| Crystal | Space group | Case | Functional | Remark | Result |
|---|---|---|---|---|---|
| InAlO$_{3}$ | R32, #155 | R32 order with 75% unlike pairs | GGA-PBE | - | average volume per atom 10.9 Å³ per atom |
| LaScAl$_{2}$O$_{6}$ | R32, #155 | - | MACE-MPA-0 (machine-learned potential) | - | average volume per atom 10.5 Å³ per atom |
| PbTiS$_{3}$ | Pm$\bar{3}$m, #221 | - | LDA | - | DOS within ~0.2 eV of E$_{F}$ 0.328 states/eV per atom |
| Ga$_{3}$PAs$_{2}$ | P3m1, #156 | +1.5% biaxial strain in the (0001) plane | GFN1-xTB (tight binding) | without LO-TO splitting | highest-frequency Γ mode without LO–TO splitting 311 cm-1 |
| TaVMo$_{2}$O$_{11}$ | R3m, #160 | - | PET-OMat-S+D3(BJ) (machine-learned potential) | - | frequency of the lowest Γ-point optical mode (negative values denote imaginary frequencies) 28.40 cm-1 |
| CdZnSi$_{2}$O$_{6}$ | R3, #146 | - | MACE-MPA-0 (machine-learned potential) | - | frequency of the lowest Γ-point optical mode (negative values denote imaginary frequencies) 82.91 cm-1 |
| ordered WSe$_{0.25}$S$_{1.75}$ | Cm, #8 | -2.4% biaxial strain in the (100) plane | r²SCAN | - | computed energy gap 1.03 eV |
| sodium sulphate-V | - | -1.5% biaxial strain in the (001) plane | r²SCAN | - | strain energy per atom 2.403 meV/atom; average in-plane stress (tensile positive) -1.787 GPa |